Computed values

DFT (r2SCAN) gives Mg on B's site next to S on N's site in BN (F-43m) (charge 0, atom: B with 3 N at 1.54 to 1.55 Å and 1 S at 1.78 Å, 1.8 Å from the defect) a B Bader charge q (ground state) of 2.12 e and a B Bader charge variation ΔQ with respect to the perfect lattice of -0.07 e.
PBEsol ΔSCF on r2SCAN+rVV10 geometries predicts that a surface O atom (bonded to H and 2 Zn; accepting an H bond from O; 0.2 Å above the adsorbate-free surface's top heavy atom) beside intact adsorbed SiF4 on (0001) face of wurtzite-structure ZnO after hydroxylation, carrying 5.6 OH bridges per nm² (coverage 0.92 per nm²) (remark: its lab check passed, but had no case like this; the slab has an unscreened polarization field; the slab's own field lowers the top's lines by roughly 0.2 eV against the substrate's; a bond of the surface opens) has an O 1s binding energy (referenced to the vacuum level of the adsorbate-free surface, calibrated to one measured line) of 534.74 eV and a ΔE_B(O 1s) relative to the substrate line of 1.22 eV.
transition-state theory on r2SCAN+rVV10 predicts that the reaction La-O + H2 → La-H + H-O of one molecule with one La-O bond in amorphous phase of LaAlO3 (at one 2.4 Å bond picked for a low transition state, with the attacked La bonded to 7 O, and the leaving O to 1 Al and 2 La at angles of 102° and 125° to the bond) (remark: not checked against measurements; a learned potential made the glass; rough, as the saddle's unstable mode wasn't resolved; no tunnelling or back reaction) has a lg A at 25 °C (prefactor A in s⁻¹, incl. ZPVE contribution) of 13.0, a lg A at 400 °C (prefactor A in s⁻¹, incl. ZPVE contribution) of 12.8 and a lg A at 900 °C (prefactor A in s⁻¹, incl. ZPVE contribution) of 12.6.
LAK on r2SCAN geometries predicts that a Zn atom (neighbours O at 1.88, 1.89 and 1.95 Å; nearest metal In at 2.95 Å; 2.12 Å from the defect) at an O vacancy (charge +2; the missing O was bonded to 1 Ga and 3 Zn; nearest metals Zn at 2.1 Å, Zn at 2.3 Å, Ga at 2.9 Å, Zn at 2.9 Å and Zn at 3.4 Å) in amorphous In-Ga-Zn oxide (In:Ga:Zn = 1:1:2) (remark: such values missed their lab check; a learned potential made the glass) has a nuclear quadrupole coupling constant C_Q of ⁶⁷Zn of 50.1 MHz and an asymmetry η_Q of the quadrupole coupling tensor of 0.41.
RPBE at r2SCAN's lattice gives silicon substituting for aluminum in 2H-AlN (charge -1, Cs symmetry) a ⟨d(Si–N)⟩ over 3 N neighbors of the defect Si of 1.826 Å.
DD-r2SCAN predicts that silver substituting for zinc in sphalerite (ZnS) (net spin 1 μB at charge 0 and 0 μB at charge -1) (remark: such values missed their lab check) has a 0 K emission peak width (FWHM) for capture of a CBM electron by the 0 charge state of 0.20 eV and an emission FWHM at 0 K for hole capture in charge state -1 of 0.18 eV.
HSE06 on r2SCAN geometries predicts that an O atom (bonded to 2 Ga and 1 Zn; 3.61 Å from the defect) (the higher in coupling of 2 such) at an O vacancy (charge +2; the missing O was bonded to 4 Zn; nearest metals Zn at 2.2 Å, Zn at 2.6 Å, Zn at 2.8 Å, Ga at 3.1 Å and Zn at 3.3 Å) in amorphous oxide of Ga and Zn in the atomic ratio 1:2 (remark: such values missed their lab check; a learned potential made the glass; includes a lasting rearrangement of the glass) has a ¹⁷O QCC (C_Q) of 5.90 MHz.
transition-state theory on PBEsol predicts that one Rh adatom at the A step of Pt(111), the step with a square microfacet (remark: the same calculation in r2SCAN+rVV10 missed its lab check on barriers; functionals disagree on its spin) has a single-path rate of adatom descent at the step via the hopping mechanism at 25 °C of 150 s⁻¹, a single-path rate of adatom descent at the step via the hopping mechanism at 100 °C of 17000 s⁻¹, a single-path rate of adatom descent at the step via the hopping mechanism at 250 °C of 3.7e+06 s⁻¹ and a single-path rate of adatom descent at the step via the hopping mechanism at 400 °C of 7.2e+07 s⁻¹.
DFT (r2SCAN) predicts that InAs (F-43m) with 6.25% of the In atoms replaced by Ca (1.1×10²¹ cm⁻³) (periodic array of neutral dopants, at the undoped r2SCAN+rVV10 lattice, no spin-orbit coupling) (remark: not checked against measurements) has a valence band maximum relative to the Fermi level in the undoped crystal with the same hole density and a uniform neutralising background of 0.280 eV.
hybrid DFT (HSE06) gives rhodium substituting for magnesium in rocksalt MgO (in its lowest form at each charge) (remark: the supercell may bias an open shell's anisotropy; not checked against measurements) a lower bound over defect orientations of the formation energy change per unit tensile biaxial strain in the (001) plane, defect charge 0 of -93 meV/%, an upper bound over defect orientations of the formation energy change per unit tensile biaxial strain in the (001) plane, defect charge 0 of 31 meV/%, a minimum ∂E_form/∂ε over orientations, uniaxial tension along [110] with lateral relaxation, charge state 0 of -45 meV/% and a rate of change of the formation energy with uniaxial-stress tensile strain along [110], q = 0, highest value over orientations of 15 meV/%.
hybrid DFT (HSE06) predicts that an O vacancy near the interface of Al2SiO5 on GaN(0001) (1.1 Å into the amorphous Al2SiO5 from interface 2, the N face, (000-1), of GaN against Al2SiO5) (remark: one site in one model; a metastable level; this method missed its lab check) has an ε(+1/0) − E_VBM, GaN of 1.83 eV.
DFT (r2SCAN) gives sulfur substituting for oxygen in zircon (ZrSiO4) (remark: this charge state isn't settled) a Bader charge of the S atom in charge state -2 of -1.11 e.
HSE06 on r2SCAN+rVV10 geometries predicts that nonpolar orthorhombic Pbcn HfO2 co-doped with 6.25% Sc on the cation sublattice and 3.12% H on the anion sublattice (stress-free, one quasi-random Hf30Sc2O62H2 cell) (remark: not checked against measurements) has a calculated electronic band gap (counting any defect levels) of 6.3 eV.
DFT (PBEsol) gives antipolar orthorhombic (Pbca) ZrO2 doped with 12.5 cat.% Eu, charge-compensated by oxygen vacancies on 3.12% of the O sites (stress-free, one quasi-random Zr28Eu4O62 cell) (remark: not checked against measurements; a more distorted form of the stress-free polar phase is lower) an energy above the polar orthorhombic phase (Pca2_1) of -12.2 meV per formula unit.
RPBE//rev-vdW-DF2 predicts that bond scission in adsorbed SiHCl yielding SiH* + Cl* on the Ni/Si termination of NiSi(010) (Miller indices for b < a < c) (remark: not checked against measurements) has a reaction energy for separately adsorbed reactants and products of -0.08 eV.
RPBE gives Sn_4 on F-terminated TiN(111), F filling every site of the next N layer (lowest form found, unreacted with the surface) (remark: the same calculation in r2SCAN+rVV10 missed its lab check; rests on an intact structure that is metastable against reacting with the surface; an idealized termination) an energy gain per atom on clustering of isolated adatoms (positive if clustering is favourable) of 1.99 eV and an energy cost of splitting off one atom as an isolated adatom of 3.11 eV.